Simulation summary

La₃Mg₄Sr (I4₁/amd, tetragonal) | GGA-PBEsol | volume per atom: 31 Å³/atom
SrCu2O2 (I41/amd), +3% biaxial strain in the (100) plane | GGA-PBEsol | volume per atom: 15 Å³/atom
F₆HPd (C2/m, monoclinic) | vdW-DF | formation energy per atom: -1.3 eV atom⁻¹
Al₂Ga₃P₂Sb₃ (I-4m2, tetragonal), on the lattice of Ga3Al2As2Sb3 | TASK | calculated E_gap: 0.9 eV
F₆Mn₂Pb (P-31m, trigonal), spins alternating (11-20) planes | optB88-vdW+U+SOC | magnetization M: 0.0 μB per atom
Rb₂Sb₂Se₃Te (P1, triclinic) | MACE-MPA-0 (machine-learned potential) | softest optical mode frequency at q = 0 (negative if unstable): 23.70 cm-1
Hf10Ga6N (P-31m) | PET-MAD-S 1.6 (machine-learned potential) | softest optical mode frequency at q = 0 (negative if unstable): 43.70 cm-1
AgH₆IrLi₂ (P-3m1, trigonal), +0.5% biaxial strain in the (0001) plane | HSE | unit-cell parameter a: 4.805 Å | c-axis lattice parameter: 5.439 Å | mass per unit volume: 4.886 g/cc | mean nearest-neighbour distance: 1.797 Å
Ge₄Ni₄Ti₃ (Immm, orthorhombic), -0.5% biaxial strain in the (001) plane | GGA-PBEsol | volume per atom: 13 Å³/atom
BaEu₄Y₄ (I4/mmm, tetragonal) | r²SCAN | volume per atom: 39 Å³/atom
Co₃V (P6₃/mmc, hexagonal), -2% biaxial strain in the (10-10) plane | GGA-PBEsol | N(E) within ~0.4 eV of E_F: 0.972 states/eV per atom | E_strain: 15.75 meV per atom | mean in-plane normal stress in the tension-positive convention: -12.53 GPa
AsBiIn₂ (I-42d, tetragonal) | r²SCAN | volume per atom: 33 Å³/atom
AuCsS₃U (Cmcm, orthorhombic) | PBEsol+SOC | N(E) within ~0.4 eV of E_F: 0.875 states/eV per atom | maximum site-projected spin moment: 1.651 Bohr magnetons | magnitude of the largest atomic orbital magnetic moment: 2.409 Bohr magnetons
CuAsN2 (C2) | GGA-PBEsol | N(E) within ~0.4 eV of E_F: 0.422 states/eV per atom | ΔE relative to the I-42d configuration: 123.4 meV per atom
LaMnPdSb₂ (P4/nmm, tetragonal) | HSE | magnetization M: 0.8 μB per atom
Ag₃Al₄Ir₆Rh₃ (Cm, monoclinic) | MACE-MPA-0 (machine-learned potential) | K_0: 195 GPa
GaO₈Pb₄Ta (Cmmm, orthorhombic), on the lattice of Ba4GaTaO8 | HSE | calculated E_gap: 2.9 eV
La₃OZn (Pm-3m, cubic) | MACE-MPA-0 (machine-learned potential) | K_0: 64 GPa
CoMgNi₃O₈ (R-3m, rhombohedral), +1.5% biaxial strain in the (11-20) plane | r²SCAN+rVV10 | volume per atom: 10 Å³/atom
Mg₈S₃Se₄Te (P4/mmm, tetragonal) | GGA-PBEsol | m_h* (harmonic average over directions): 0.463 mₑ
BiCu₃Se₄ (I-42m, tetragonal) | r²SCAN | formation energy per atom: -0.2 eV atom⁻¹
CoFeGeRu (R3m, rhombohedral) | GGA-PBEsol | volume per atom: 12 Å³/atom
In₃KRb₂Sb₂ (R-3m, rhombohedral) | HSE (remark: doubtful: it includes the strain energy of another functional's geometry) | formation energy per atom: -0.1 eV atom⁻¹
CuAlF6 (P-3) | r²SCAN (remark: doubtful) | maximum site-projected spin moment: 1.125 Bohr magnetons